DD-PBE0 on HSE06 geometries run on m-HfO₂, S-Zr pair (S_O–Zr_Hf), charge -1, spin 1/2, on the O site with 3 Hf at a mean 2.08 Å, about C1 symmetry, nucleus: Hf with 7 O at 2.05 to 2.25 Å, 3.3 Å from the atom with the most spin (remark: hardly checked against measurements for such a metal; the isotropic part lacks core polarization) finished: isotropic hyperfine coupling constant of ¹⁷⁷Hf = 6.04 MHz, ¹⁷⁷Hf anisotropic hyperfine parameter b (A∥ = a + 2b) = -0.35 MHz
PBE0-D3(BJ)/SMD//B3LYP-D4 run on Si–O bond cleavage in the low-k organosilicate cluster model Si(OSiH₃)₂(CH₃)–OSiH₃ by HF₂⁻ with NH₄⁺ in aqueous solution, associative route in 1 M pre-associated etchant with 3 extra explicit solvent waters, an alternative to the lowest-lying route located (remark: this method missed its lab check) finished: Gibbs free energy barrier at 25 °C (largest rise from the reactants or any preceding minimum) = 71.5 kJ mol⁻¹
HISS run on zinc blende AlAs, Al on the As site (Al_As), M_tot = 2 μ_B at q = +2, M_tot = 3 μ_B at q = +1 (remark: one charge is never the lowest (negative U); this method missed its lab check) finished: double donor level (+1/+2) above Ev = 0.20 eV, double donor level (+1/+2) below Ec = 2.18 eV
DFT-PBEsol run on NiAl (Pm-3m), randomly placed Hf atoms on Al sites, 11.8 per 100 lattice sites, or 24% of the Al sites (remark: not fully relaxed) finished: DOS at EF = 0.47 states/(eV atom)
PBEsol on HSE06 geometries run on hexagonal GaN, Ca-Sc pair (Ca_Ga–Sc_Ga), charge +1, spin 1, about Cs symmetry, nucleus: Ga with 4 N at 1.93 to 1.95 Å, 4.66 Å from the atom with the most spin, mean of 2 alike (remark: the sign means little, as η is near 1) finished: ⁶⁹Ga nuclear quadrupole coupling eQV_zz/h = 2.62 MHz
r²SCAN+rVV10 run on Si(111), with one H on each top Si atom, etch step (*Si)Si(OH)3 + H(g) → *Si• + SiH(OH)3(g) (H• breaking the last Si-Si back bond), 1.15 nm² cell (remark: its k-points omit Γ, so the gap may be too wide) finished: highest occupied orbital energy of the initial slab on the absolute vacuum scale = -5.01 eV, E_LUMO − E_vac of the slab before reaction = -3.58 eV, top of the slab's occupied states relative to vacuum at the end of the step, with any evolved gas removed = -5.06 eV, lowest unoccupied eigenvalue of the reacted slab, referenced to the vacuum level, with no gas-phase products present = -3.95 eV
PBEsol + harmonic transition-state theory on rescaled r²SCAN geometries and vibrations run on IrO₂ (iridium oxide) (No. 136), diffusion of interstitial Cl, Cl replacing O at rest, the O atom expelled, slowest in-plane direction of (001) (remark: not checked against measurements; one saddle of the network is mostly a move of host atoms, with an assumed prefactor; an unconverged hop may be higher; a lower path may have been missed; most of the impurity would be trapped at vacancies, so a measured diffusivity would be lower; reaching this path from the most stable site may cost more) finished: log₁₀ D (D in m²/s) at 100 °C = -17.5, log₁₀ D (D in m²/s) at 400 °C = -13.2, log₁₀ D (D in m²/s) at 800 °C = -11.3, diffusion activation energy Q (from the slope of the Arrhenius plot at 400 °C) = 0.71 eV, log₁₀ of the diffusivity prefactor in m²/s at 400 °C = -7.9
PBEsol ΔSCF on HSE06 geometries run on nitrogen-containing GeO₂ on the (001) surface of germanium, N atom (bonded to 3 Ge at 1.82 to 1.92 Å; 3.7 Å from the defect's centre; 0.9 Å into the amorphous GeO2 from the interface) at a Ge dangling bond (backed by three Ge) (charge -1; 0.5 Å into the Ge from the interface) in a stack (remark: atoms' shifts narrowly missed their lab check; one small model of the interface) finished: N 1s BE (vs. Ge VBM, calibrated to one measured peak) = 397.71 eV
rev-vdW-DF2 run on the transition state for diffusion of F into the Cu(111) surface, the most weakly bound atom of an adsorbed layer of 5.9 F atoms/nm² (3 per cell), with the others left on the surface, between its most stable site on the surface and that up to 2.15 Å deep (remark: the saddle leads to a state with another adatom moved) finished: z(F) − z(top atoms of clean surface) = -0.62 Å, nearest-neighbor F–Cu distance = 2.07 Å, distance from the F atom to its nearest F neighbor = 2.46 Å, distance from F to its nearest F neighbor in the adlayer = 2.46 Å, AIM atomic charge q_F = -0.74 e
HISS + one-dimensional multiphonon theory with HSE06 coupling run on rutile TiO₂, substitutional Pt impurity at the Ti site (Pt_Ti), M_tot = 0 μ_B at q = 0, M_tot = 1 μ_B at q = -1 (remark: depends on the cell's size; from an extrapolated curve; such values missed their lab check badly, and real capture can be far faster) finished: electron-capture cross section of the 0 charge state at room temperature, direct multiphonon process = 7.9e-16 cm²
r²SCAN with a full core hole run on amorphous In-Zn oxide (In:Zn = 5:1), O atom (neighbours Zn at 2.08 Å (which has 4 O), In at 2.18 Å (5 O), In at 2.20 Å (6 O), In at 2.35 Å (6 O)), defect-free, quenched sample 2, 1 eV broadening, energy scale calibrated to ZnO's measured peak (remark: not checked against measurements; a learned potential made the glass) finished: X-ray absorption cross-section σ at O K-edge peak 1 of 2 = 0.85 Mb, absolute height of the 2nd of 2 peaks in the oxygen K-edge absorption spectrum = 1.09 Mb
r²SCAN+rVV10 run on AlN in the sodium chloride structure with Zn occupying 4.17% of the cation positions and O occupying 4.17% of the anion positions, relaxed lattice parameters and positions (zero stress), one Al₄₆Zn₂N₄₆O₂ SQS, no configurational averaging (remark: not checked against measurements) finished: a-axis length = 4.046 Å
DFT-r2SCAN run on excess Zn atom in non-crystalline Nb₂O₅, defect charge +2, energetically preferred site of each cell, arithmetic mean over cells (remark: a learned potential made the glass) finished: Bader effective charge of Zn, positive for electron loss = 1.42 e, total magnetic moment = 0.0 μB
ωB97X-D3(BJ) run on transition state of the gas-phase ligand exchange Sn(N(CH3)2)4 + Zn(C2H5)2 → Sn(N(CH3)2)3(C2H5) + Zn(N(CH3)2)(C2H5), reaction path with 2S+1 = 1 finished: Zn···N separation in the nascent bond = 2.18 Å, Mayer bond order of the forming Zn-N bond = 0.33
r²SCAN+rVV10//rev-vdW-DF2 run on N₂O* → N₂* + O* step on an Ru(0001) slab with 1.9 chd per nm² already adsorbed, 1.59 nm² cell, chd: 1,3-cyclohexadiene (remark: not checked against measurements) finished: energy of reaction with all species adsorbed separately = -2.56 eV
PBEsol ΔSCF on r²SCAN+rVV10 geometries run on dehydrated amorphous SiO₂ surface exposing strained silicon atoms and bearing 1.4 free OH groups per square nanometer, O atom (bonded to C and Si; one of 3 alike) of intact adsorbed Si(OEt)4, θ = 0.69 nm⁻² (remark: its lab check passed, but had no case like this; one small patch, and a learned potential made the glass; the surface is metastable, as it has a lower form; at best metastable, as a reacted form is lower) finished: O 1s core-level binding energy (CLBE, from the surface's pre-adsorption vacuum level, aligned to one measured peak) = 538.77 eV, EB(O 1s) − EB(substrate O 1s) = 0.59 eV
r²SCAN+rVV10 run on hydroxylated bixbyite Y2O3(111), with 3.1 bridging OH per nm², reaction O-H* + Ti(NMe2)4 → O-Ti(NMe2)3* + HNMe2 (first ligand exchange), 1.94 nm² cell finished: Ti-O bond length of the newly formed bond in the product = 1.71 Å
r²SCAN+rVV10 run on (1-102)-oriented α-Al₂O₃ with 6.6 HF/nm² adsorbed on a previously adsorbate-free surface, removal of one surface atom as H2O(g), simulation cell with a 1.22 nm² cross-section parallel to the surface (remark: not checked against measurements; an upper bound) finished: removal energy at the easiest site found, with any ligands taken from the surface = 2.93 eV
DFT-r2SCAN run on a-In–Ga–Zn–O with cation ratio In:Ga:Zn = 2:1:2, O atom (bonded to 3 In; to 3 In and 1 Zn without the defect; 3.95 Å from the defect) at an O vacancy (charge +2; the missing O was bonded to 3 In; nearest metals In at 2.3 Å, In at 2.4 Å, In at 2.5 Å, Zn at 3.2 Å and In at 3.4 Å) (remark: not checked against measurements; a learned potential made the glass; includes a lasting rearrangement of the glass; without the cell's charged background, about 0.2 eV higher per unit of positive charge; with the core hole its sign may differ) finished: O 1s binding energy shift in the initial-state approximation, relative to the O mean in the pristine film = -0.19 eV, initial-state oxygen 1s core-electron binding energy minus that of the same atom without the defect = 0.07 eV
HSE06 (partly with r²SCAN force constants) + T-matrix and Boltzmann transport run on rock salt MgO, C interstitial defect (Cᵢ), q = +4, no scattering by free electrons or holes (remark: the same calculation in r2SCAN missed its lab check on dopants that give free carriers; the defect's scattering is probably a little low) finished: defect concentration giving ΔκL/κL,0 = −10% at room temperature = 1.3e+19 per cm³, defect concentration giving ΔκL/κL,0 = −50% at room temperature = 1.8e+20 per cm³
DD-r²SCAN run on β-Si₃N₄, C-vacancy pair (C_Si–V_N), N site surrounded by 3 Si atoms averaging 1.73 Å away, m_tot(q = +1) = 0 μB, m_tot(q = 0) = 1 μB (remark: such values missed their lab check) finished: vertical emission energy for radiative electron capture at charge state +1 = 2.47 eV, vertical defect-to-conduction-band transition energy, initial charge 0 = 4.67 eV, vertical PL energy, valence band hole captured by the defect at q = 0 = 2.28 eV, vertical photoionisation energy for hole release from charge state +1 = 4.48 eV
r²SCAN ΔSCF on r²SCAN+rVV10 geometries run on hydroxylated β-Ga₂O₃(010) at a terminal OH coverage of 5.8 nm⁻² and a bridging OH coverage of 5.8 nm⁻², C atom (in C9H17N2Zr; bonded to H, 2 C and Zr; one of 5 alike) of the adsorbed product of the step O-H* + ZrCp(NMe2)3 → O-Zr(C5H5)(NMe2)2* + HNMe2, θ = 0.73 nm⁻² (remark: not checked against measurements; the product may have lower forms) finished: core-level shift of C 1s relative to C bonded to H, 2 C and Zr in gaseous ZrCp(NMe2)3 = -0.27 eV, initial-state part of the C 1s shift (relative to C bonded to H, 2 C and Zr in gaseous ZrCp(NMe2)3) = 0.69 eV, final-state (screening) part of the C 1s shift (relative to C bonded to H, 2 C and Zr in gaseous ZrCp(NMe2)3) = -0.96 eV
rev-vdW-DF2 run on TiCpCl3 adsorbed on Al-terminated γ-TiAl(110) precovered with 7.3 CH3 per nm², 1.37 nm² of surface per periodic cell (remark: the surface itself rearranges; the layer rearranges into a lower form than its reference) finished: d(Cl_ads–Al_surf), shortest = 2.54 Å, longest Ti-C bond length in the adsorbate = 2.39 Å, max. C-C bond length (adsorbate) = 1.42 Å, longest Ti-Cl bond length in the adsorbate = 2.37 Å
PBEsol ΔSCF on r²SCAN+rVV10 geometries run on clean Mo(110), C atom (bonded to 3 H and C; one of 8 alike) of intact adsorbed Hf(NEt2)4, θ = 0.65 nm⁻² (remark: not checked against measurements) finished: core-level C 1s binding-energy shift (relative to C bonded to 3 H and C in gaseous Hf(NEt2)4, after adding the adsorbate-free surface's work function) = -0.33 eV